Simulation summary

With revPBE, we obtain for a 2D slab of WSe2 an average in-plane Young's modulus of the sheet of 111.8 N/m.
Calculations on triclinic NiTa2O6 (P-1, triclinic) (+2% (001) biaxial strain, out-of-plane dimension fixed) with DFT-PBEsol (remark: doubtful: the result may have an error that comes from the set-up or the analysis) yield an electron effective mass of 4.61 m_0.
Calculations on RuPC (Pmm2) with MACE-MPA-0 (machine-learned potential) yield a softest optical mode frequency at q = 0 (negative if unstable) of -120.1 1/cm.
Calculations on L12 Ag3Au (Pm-3m, cubic) (lattice fixed to that of Ag3In) with rSCAN (remark: doubtful) yield a mean Fermi velocity ⟨v_F⟩ of 10.93 10⁵ m/s.
Calculations on a 2D slab of LaYGeI2 (biaxial in-plane strain ε = -1.5%) with DFT-r2SCAN yield a hole eff. mass (directional harmonic avg.) of 0.527 m_0, a strain-induced change in total energy of 4.185 meV per atom and an avg. in-plane σ_2D (tension > 0) of -1.343 N/m.
Calculations on tetragonal LaAlS3 (I-4m2, tetragonal) with PBE+D3(BJ) yield a formation energy from the elements of -1.59 eV per atom.
Calculations on Hf3P2Se2S (Amm2) (at 1.5 GPa) with DFT-PBE yield a lattice parameter a of 3.509 Å, a cell parameter along the b axis of 12.53 Å, a unit cell dimension c of 7.292 Å, a D_calc of 8.157 g cm⁻³, an average distance from each atom to its closest neighbor of 2.580 Å and a min. Se–1NN distance of 2.578 Å.
With SevenNet-0 (machine-learned potential), we obtain for hexagonal WN2 (P-6m2, hexagonal) (+2% uniaxial strain parallel to [1-100]) a strain-induced change in total energy of 2.361 meV per atom and a uniaxial stress (+ tensile, − compressive) of 3.954 GPa.